* Tm2Fe2Br [P63/mmc]: r²SCAN contribution of {0001} to the surface area of the equilibrium crystal shape (ECS) 56 %
* Ba2Sr3Sb3 [P63/mcm], face: (0 0 1): r2SCAN+rVV10 contribution of {0001} to the surface area of the equilibrium crystal shape (ECS) 7 %
* NdMg2P2 [P-3m1]: r²SCAN contribution of {0001} to the surface area of the equilibrium crystal shape (ECS) 9 %
* MgCu [P63/mmc], face: (0 0 1): r²SCAN contribution of {0001} to the surface area of the equilibrium crystal shape (ECS) 2 %
* Li2Ti3Si3C [P63/mcm], face: (0 0 1): r²SCAN contribution of {0001} to the surface area of the equilibrium crystal shape (ECS) 5 %
* Na2La2Th5 [P-3m1], face: (0 0 1): r2SCAN+rVV10 contribution of {0001} to the surface area of the equilibrium crystal shape (ECS) 60 %
* HoRhBi [P-62m], face: (0 0 1): r²SCAN contribution of {0001} to the surface area of the equilibrium crystal shape (ECS) 0.0 %
* Li2Ti2Ge2O9 [P-3c1], face: (0 0 1): r²SCAN contribution of {0001} to the surface area of the equilibrium crystal shape (ECS) 50 %